Calculated properties

Calculations on triarsenic acid (P-1) with r²SCAN+rVV10 yield a layer thickness between outermost nuclei of 5.82 Å, a layer spacing in the crystal of 5.42 Å and a shortest contact between layers of 1.64 Å.

With r²SCAN with HSE06 band edges, we obtain for F(O) in Zr3La4O12 (P1) (1a (0.66, 0.49, 0.18), allowed μ_i giving the lowest defect ΔH_f) a formation energy with Fermi level in mid gap of -1.19 eV.

Calculations on the (11-20) surface of Na6MnTe4 (P63mc) (ending in Na (out of NaTe) over Te (out of NaTe) and Na) with r²SCAN+rVV10 yield an outer atoms move out from slab middle (Na) of -0.14 Å.

Calculations on Br(Se) in AgRbSe4 (P2_12_12_1) (at (0.19, 0.86, 0.1), Wyckoff 4a) with r²SCAN+rVV10 with HSE06 band edges yield a zero phonon line (hole capture at charge -1) of 0.97 eV, a relaxation energy (hole capture at charge -1) of 0.46 eV, a mean phonon energy (hole capture at charge -1) of 7 meV, a lower bound on the Huang Rhys factor (hole capture at charge -1) of 68.4, a classical barrier to nonradiative capture (hole capture at charge -1) of 0.15 eV and an emission peak if radiative (hole capture at charge -1) of 0.52 eV.

With r²SCAN+rVV10 with HSE06 band edges, we obtain for In on Cd's site in stannite Cu2CdSiTe4 (I-42m) a transition level above valence band (+1/0) of 1.14 eV, a transition level below conduction band (+1/0) of 0.15 eV, a transition level above valence band (0/-1) of 1.22 eV and a transition level below conduction band (0/-1) of 0.07 eV.

Calculations on a self-trapped electron in ordered Mg0.5Cd0.5Te (Pmc2_1) with r²SCAN+rVV10 (remark: no self-trapped carrier was found) yield a trapping energy of 0.00 eV.

With r²SCAN+rVV10 with HSE06 band edges, we obtain for Sm on Cd's site in Cd8Te7Se (F-43m) (site 16e at 0.62 0.62 0.62) (remark: 4f levels left out) a transition level above valence band (+1/0) of 1.38 eV and a transition level below conduction band (+1/0) of 0.01 eV.

Calculations on chalcopyrite magnesium germanium diphosphide with r²SCAN yield an energy above hull of 4 meV/atom, a cohesive energy of 3.49 eV/atom and a density of 2.99 g/cm³. In the lab, MgGeP2 (sphalerite, F-43m) shows a density of 2.92 g/cm³ (298 K, X-ray).

Calculations on interstitial H in SrCaTeSe (R3m) (in the growth that favours it most) with r²SCAN+rVV10 with HSE06 band edges yield a formation energy with Fermi level at valence band top (charge +1) of 0.93 eV and a formation energy with Fermi level at valence band top (charge -1) of 2.97 eV.

Calculations on P(In) in ordered InAs0.75P0.25 (Pmm2) (1a (0, 0, 0), allowed μ_i giving the lowest defect ΔH_f) with r²SCAN+rVV10 with HSE06 band edges (remark: further charges may be stable) yield a formation energy with Fermi level in mid gap of 1.26 eV.

With r²SCAN, we obtain for Al(Hf)-Al(Zr) in ordered Hf0.5Zr0.5O2 (Pc) (ordered alloy) a metastable transition level above valence band (-1/-2) of 0.43 eV.

With DD-RSH-CAM, we obtain for O vacancy in SrGa12O19 (P63/mmc) (site 6h at 0.82 0.64 0.25) (remark: further charges may be stable; By its imaginary polar vibration the perfect crystal would distort at 0 K, and these numbers are for the undistorted form) a transition level above valence band (+2/+1) of 3.33 eV, a transition level below conduction band (+2/+1) of 2.02 eV, a transition level above valence band (+1/0) of 3.93 eV and a transition level below conduction band (+1/0) of 1.42 eV.

Calculations on SnAg4P10(10-11) surface (R3m) (top layer AgP3, then 3 P) with r²SCAN yield a work function of 5.53 eV.

With r²SCAN+rVV10 with HSE06 band edges, we obtain for N(S) in tetradymite Bi2Te2S (at the defect's most favorable μ limit) a formation energy with Fermi level at valence band top (charge +1) of 4.40 eV, a formation energy with Fermi level at valence band top (charge 0) of 3.70 eV and a formation energy with Fermi level at valence band top (charge -1) of 3.71 eV.

With r²SCAN, we obtain for the (011) surface of WMn2B4 (Immm) (ending in half a plane of W over Mn) a surface energy of 2.86 J/m².

With r²SCAN, we obtain for Ca on Hf's site next to W on Hf's site in monoclinic HfO2 (P21/c) a transition level above valence band (0/-1) of 2.73 eV, a transition level above valence band (-1/-2) of 3.29 eV and a transition level above valence band (-2/-3) of 4.67 eV.

With r²SCAN, we obtain for 2H-silver gallate(10-11) surface (top layer a half-occupied layer of Ga, then O, from the bulk band edges) an ionization potential of 5.15 eV.

Calculations on IrCuCa3O6(11-1) surface (C2/c) (top layer Ca, then CaO2, from the bulk band edges) with r²SCAN yield an electron affinity of 2.60 eV.

Calculations on Al(Si) in X1-lutetium monosilicate with r²SCAN with HSE06 band edges (remark: further charges may be stable) yield a zero phonon line (electron capture at charge 0) of 4.86 eV, a relaxation energy (electron capture at charge 0) of 1.24 eV, a mean phonon energy (electron capture at charge 0) of 64 meV, a lower bound on the Huang Rhys factor (electron capture at charge 0) of 19.5, a classical barrier to nonradiative capture (electron capture at charge 0) of 2.63 eV and an emission peak if radiative (electron capture at charge 0) of 3.62 eV.

Calculations on V(S) in ordered W0.5Mo0.5S2 (P-6m2) (2g site at (0, 0, 0.38), under growth conditions most favorable to the defect) with r²SCAN+rVV10 with HSE06 band edges yield a formation energy with Fermi level at valence band top (charge 0) of 1.78 eV, a formation energy with Fermi level at valence band top (charge -1) of 2.73 eV and a formation energy with Fermi level at valence band top (charge -2) of 4.48 eV.

With r²SCAN with HSE06 band edges, we obtain for Al(Y) in yttrium monoaluminate (Pnma) an emission width at 300 K (hole capture at charge -1) of 0.83 eV.

With HSE06, we obtain for the (010) surface of orthorhombic CaZrO3 (Pnma) (ending in CaO over O, from the bulk band edges) an ionization potential of 5.72 eV.

Calculations on cobalt(II) aluminate spinel(110) surface (top layer a half-occupied layer of Al, then O) with r²SCAN+U yield a filled surface states above valence top of 0.65 eV, an empty surface states below conduction bottom of 0.82 eV and a tensile surface stress averaged over directions of 0.4 N/m.

With r²SCAN, we obtain for NaTb(SO4)2·H2O(11-20) surface (P3_121) (top layer 2 O (out of 3 O), then O2H2 and NaS2O4, from the bulk band edges) (remark: 4f levels left out) an ionization potential of 7.95 eV.

Calculations on InGeTe3 (R-3) with HSE06 yield a computed layer band gap of 1.62 eV.

Calculations on chromous oxide(110) surface (Cccm) (top layer a half-occupied layer of Cr, then CrO2) with r²SCAN+U yield a surface energy of 1.02 J/m².

With r²SCAN, we obtain for IrNb2Ta(101) surface (P4_2/mmc) (top layer 2 Nb, then TaNb) a work function of 4.02 eV.

With r²SCAN+rVV10 with HSE06 band edges, we obtain for V(Se) in Ga5As3Se3 (Pmm2) (crystallographic site 1b, atomic coordinates (0, 0.5, 0.76)) a zero phonon line (hole capture at charge -1) of 1.12 eV, a relaxation energy (hole capture at charge -1) of 0.18 eV, a mean phonon energy (hole capture at charge -1) of 23 meV, a lower bound on the Huang Rhys factor (hole capture at charge -1) of 7.9, a classical barrier to nonradiative capture (hole capture at charge -1) of 1.19 eV and an emission peak if radiative (hole capture at charge -1) of 0.94 eV.

Calculations on vanadium on the Sm site in SmRbO2 (R-3m) with HSE06 (remark: further charges may be stable; 4f levels left out) yield a transition level above valence band (+2/+1) of 2.16 eV, a transition level below conduction band (+2/+1) of 2.77 eV, a transition level above valence band (+1/0) of 2.75 eV, a transition level below conduction band (+1/0) of 2.18 eV, a transition level above valence band (0/-1) of 3.63 eV and a transition level below conduction band (0/-1) of 1.30 eV.

Calculations on V(O) in polar orthorhombic zirconium(IV) oxide (4a (0.13, 0.43, 0.36), allowed μ_i giving the lowest defect ΔH_f) with r²SCAN with HSE06 band edges (remark: further charges may be stable) yield a formation energy with Fermi level in mid gap of -0.98 eV.

Calculations on Al(Be) in BeCdTe2 (I-42d) with r²SCAN+rVV10 with HSE06 band edges yield a transition level above valence band (+1/-1) of 2.25 eV and a transition level below conduction band (+1/-1) of 0.48 eV.

Calculations on Y6TeO12 (R-3) with r²SCAN with HSE06 band edges (remark: only lower bounds) yield a p type limit above valence band of 0.97 eV.